With HSE06 + transition-state theory with r²SCAN prefactors, we obtain for oxygen vacancy (V_O) in amorphous indium gallium zinc oxide with In:Ga:Zn = 2:1:2 (site-averaged) (remark: a learned potential made the glass; not checked against measurements) a log10 of the lowest-barrier hop's rate per second (charge +2, the vacancy moves, at 100 °C) of 4.7, a log10 of the lowest-barrier hop's rate per second (charge +2, the vacancy moves, at 250 °C) of 7.1 and a log10 of the lowest-barrier hop's rate per second (charge +2, the vacancy moves, at 400 °C) of 8.5.
With optB88-vdW//rev-vdW-DF2, we obtain for the reaction CHCHCCCH* → CHCCCH* + CH* on Si-terminated IrSi(011) (axes b < a < c) (remark: not checked against measurements) a reaction energy (each species adsorbed separately) of 1.53 eV.
With r²SCAN ΔSCF on r²SCAN+rVV10 geometries, we obtain for a surface Zn atom (bonded to 4 O; 1.7 Å below the adsorbate-free surface's top heavy atom) beside reacted ZnMe2 (split into CH3Zn (on O) and CH3 (on In)) on bare a-InGaZnO4 surface (adsorbed at a surface density of 0.86 × 10¹⁴ per cm²) (remark: its lab check passed, but had no case like this; one small patch, and a learned potential made the glass; other products may be lower) a core-level Zn 2p3/2 binding-energy shift (relative to the substrate's own line) of 0.37 eV, an initial-state part of the Zn 2p3/2 shift (relative to the substrate's own line) of 0.28 eV and a final-state (screening) part of the Zn 2p3/2 shift (relative to the substrate's own line) of 0.09 eV.
Calculations on the gas-phase dissociative ionization e⁻ + SiI(OMe)2 → Si(OMe)2⁺ + I + 2 e⁻ with ωB97M-V//ωB97X-D3(BJ) (remark: not checked against measurements) yield a thermochemical threshold energy at 0 K of 9.70 eV.
With RPBE//rev-vdW-DF2, we obtain for the reaction Cu(dmap)2* → Cu(CH3N(CH3)CH2CH(CH2)O)(dmap)* + H* on Al-terminated θ-CuAl2(001) precovered with 5.5 CH3 per nm² (1.83 nm² cell, dmap: 1-dimethylamino-2-propoxide) (remark: the surface itself rearranges; the layer rearranges into a higher form than its reference, and a lower one may exist) an activation barrier from the adsorbed reactant of 1.79 eV and an energy of the transition state relative to the gas-phase reactant of 1.27 eV.
With r²SCAN+rVV10, we obtain for a phosphorus-on-cadmium substitution (P_{Cd}) in wurtzite CdSe in P6_3mc a unpaired electrons (charge +3) of 0.0, a unpaired electrons (charge +2) of 1, a unpaired electrons (charge +1) of 0.0, a unpaired electrons (charge 0) of 1, a local moment on the P atom (charge +2, in its PAW sphere) of 0.12 μB and a local moment on the P atom (charge 0, in its PAW sphere) of 0.32 μB.
With LAK on r²SCAN geometries, we obtain for an O atom (bonded to 2 In and 1 Ga; 2.34 Å from the defect) at interstitial H (charge -1; as H on metal; nearest metals Ga at 1.6 Å, Ga at 2.1 Å, Ga at 3.1 Å, In at 3.2 Å and In at 3.2 Å) in amorphous mixed oxide of indium, gallium and zinc in the atomic proportions 3:1:1 (remark: such values missed their lab check; a learned potential made the glass; usually not the lowest form at this charge) a quadrupole coupling C_Q of ¹⁷O of 5.40 MHz.
Calculations on the gas-phase dissociative ionization e⁻ + Rh(MeCp)(CO)2 → Rh(CO)2⁺ + MeCp + 2 e⁻ with B2GP-PLYP-D3(BJ)//ωB97X-D3(BJ) (remark: not checked against measurements; a ground state's spin is unsure) yield a thermochemical threshold energy at 0 K of 12.07 eV.
Calculations on a free-standing 1.77 nm thick (001) film of NbAs in I41md (12 atomic layers, unlike faces with the top one Nb-terminated, with 8.3 H atoms/nm² adsorbed in an ordered layer on the top face) with PBEsol on rescaled r²SCAN geometries (remark: functionals differ widely on its moments) yield a largest atomic magnetic moment of 0.00 μB.
Calculations on the NH adlayer on the Al-terminated NiAl(100) surface (supercell area of 1.0 nm²) with rev-vdW-DF2 (remark: not checked against measurements) yield a mean formation energy per adsorbate (1.0 per nm², against NH3(g) and H2(g)) of -0.92 eV.
Calculations on H interstitial in amorphous In2O3 (averaged over 3 sites surrounded by 3 In) with DFT-HSE06 (remark: a learned potential made the glass; probably too shallow; leaves out levels buried in the valence band) yield a filled Kohn-Sham level of H relative to the conduction band minimum (charge -1) of -1.61 eV.
With LC-ωPBE-D3(BJ)/SMD//B3LYP-D4 with no outer waters, we obtain for the aqueous conversion of [CrOF4(H2O)] (distorted octahedral, singlet) to [CrOF4] (square pyramidal, singlet) (any H2O consumed or released counted as liquid water) (remark: not checked against measurements) a standard Gibbs energy change at 25 °C of -1.5 kJ/mol.
With rev-vdW-DF2, we obtain for N-terminated ε-TaN(10-11) with an adsorbed layer of CH3C (supercell area of 1.12 nm²) (remark: not checked against measurements; the surface itself rearranges) a mean formation energy per adsorbate (10.7 per nm², against CH4(g) and H2(g)) of 2.32 eV.
With r²SCAN-D4/SMD//B3LYP-D4, we obtain for the aqueous cleavage of the Si-O bond of Si(OH)3-OB(OH)3⁻ (a cluster model of borosilicate glass) by HF with H3O⁺ (3 extra explicit H2O, [preassociated etchant] = 1 M, associative mechanism) (remark: this method missed its lab check) a Gibbs energy of the fourth intermediate relative to the separated reactants (adduct, 25 °C) of -26.8 kJ/mol, a Gibbs energy of the fifth transition state relative to the separated reactants (Si-O breaks, 25 °C) of -13.4 kJ/mol and a Gibbs energy of the product complex relative to the separated reactants (25 °C) of -48.0 kJ/mol.
Calculations on the gas-phase reaction PH2(NHMe) → PH + MeNH2 with PBE0-D3(BJ) yield a magnitude of the transition state's imaginary frequency of 1544 cm-1, a P-H distance in the transition state (breaking bond) of 1.586 Å, a P-N distance in the transition state (breaking bond) of 1.893 Å and a N-H distance in the transition state (forming bond) of 1.298 Å.
Calculations on Si-substituted Pca2₁ HfO2, 6.25% of cation sites (coherently strained (111) film, -1% biaxial, disorder represented by one Hf30Si2O64 quasirandom cell, single ferroelectric domain, 1-axis long, 3-axis parallel to the fluorite-referenced polarization) with DFT-r2SCAN (remark: not checked against measurements; the polar phase is strongly distorted) yield an elastic constant C11 of 295 GPa, an elastic constant C22 of 412 GPa, an elastic constant C33 of 406 GPa, an elastic constant C23 of 151 GPa, an elastic constant C13 of 98 GPa and an elastic constant C12 of 133 GPa.
Calculations on F on N's site in wurtzite GaN in P63mc (neutral, F relaxed off the site, like an interstitial beside a vacancy, 1e20 defects/cm³, averaged over directions) with HSE06 (partly with r²SCAN force constants) + T-matrix and Boltzmann transport (remark: the same calculation in r2SCAN missed its lab check; rough, as an atom is too loosely held to be harmonic) yield a lattice thermal conductivity at 200 K of 103 W/(m K), a lattice thermal conductivity at 400 K of 64.9 W/(m K) and a lattice thermal conductivity at 600 K of 49.6 W/(m K).
Calculations on V lattice-matched in-plane to an Fe(100) substrate with DFT-PBEsol (remark: the same calculation in r2SCAN+rVV10 missed its lab check on wetting) yield an energy per atom to add monolayer 1 from the unstrained bulk metal (negative if it wets) of -0.15 eV, an energy per atom to add monolayer 2 from the unstrained bulk metal of -0.06 eV, an energy per atom to add monolayer 3 from the unstrained bulk metal of -0.03 eV, a change in surface energy from the first monolayer, against the bulk metal of -0.30 J/m² and an energy per atom to bury the first monolayer under the substrate's top layer of -0.21 eV.
With DFT (LDA), we obtain for polar orthorhombic (Pca21) ZrO2 with Sb on 12.5% of the cation sites and compensating vacancies on 3.12% of the O sites (unstressed, one Zr28Sb4O62 special quasi-random structure, single-domain, long axis labelled 1, positive 3 along the polarization relative to the fluorite parent phase) (remark: not checked against measurements; uncertain, as one strain is very soft) a piezoelectric constant d31 of -1.4 pm/V, a piezoelectric constant d32 of -3.1 pm/V, a piezoelectric constant d15 of -5.4 pm/V and a piezoelectric constant d24 of 10.8 pm/V.
With scalar-relativistic r²SCAN, we obtain for a single gas-phase pair of neutral In and Au atoms (lowest unrestricted SCF solution located) an expectation value of S² (0.4 Å apart) of 0.00, an expectation value of S² (0.45 Å apart) of 0.00, an expectation value of S² (0.5 Å apart) of 2.01, an expectation value of S² (0.6 Å apart) of 1.00, an expectation value of S² (0.7 Å apart) of 2.01 and an expectation value of S² (0.8 Å apart) of 2.01.
With transition-state theory on optB88-vdW//r²SCAN+rVV10, we obtain for HfCl4 adsorbed on a full inhibitor layer of acetic acid (bound by AcOH + OH* → C2H3O2* + H2O; 3.4 per nm²), less one molecule per cell, on native oxide of tungsten, modeled as amorphous WO3 with 4.1 OH per nm² (in-plane cell area 1.46 nm², pressure of the gas 10 Pa) (remark: not checked against measurements; a structure isn't fully relaxed; one patch of a glass that a learned potential made; with estimated vibrations) a log10 of the equilibrium fractional coverage by the intact molecule, ignoring reactions (250 °C) of -0.3.
With HISS, we obtain for the antimony–hydrogen complex (Sb_{Si}–H_{i}) in c-Si (total spin moment of 0 μB in the +2 charge state and 1 μB in the +1 charge state) (remark: one charge is never the lowest (negative U); the pair isn't bound at some charges; such values missed their lab check) a relaxation energy (charge +2, from the geometry of charge +1) of 0.08 eV, a Huang Rhys factor (charge +2, from the geometry of charge +1) of 2.9, an effective phonon energy (charge +2, along the +2/+1 configuration coordinate) of 28 meV, a relaxation energy (charge +1, from the geometry of charge +2) of 0.08 eV, a Huang Rhys factor (charge +1, from the geometry of charge +2) of 2.8 and an effective phonon energy (charge +1, along the +2/+1 configuration coordinate) of 28 meV.
Calculations on the reaction Si-C + H2O → Si-OH + H-C of one molecule with one Si-C bond in non-crystalline silicon oxycarbide containing 9 atom % C but no H (simulation cell Si42C10O64) (at one 1.98 Å bond picked for a low product, with the attacked Si bonded to 3 O and 1 C, and the leaving C to 4 Si at angles of 108°, 108° and 120° to the bond, at the transition state) with r²SCAN+rVV10 (remark: the glass is a bond-switching model; the highest of 3 saddles; a higher saddle may lie on the way) yield a Bader charge of the attacked Si of 3.19 e, a Bader charge of the leaving C of -2.73 e, a Bader charge of the molecule's O of -1.43 e and a Bader charge of the transferred H of 0.68 e.
With ωB97M-V//r²SCAN+rVV10, we obtain for H2 on the hydroxylated (0001) surface of hexagonal La2O3 carrying 10.0 OH groups per nm² (adsorbed without dissociation, 0.83/nm²) (remark: not checked against measurements; one of several forms of this termination; the surface is metastable, as it has a lower form) an adsorption energy (negative if bound) of -0.15 eV.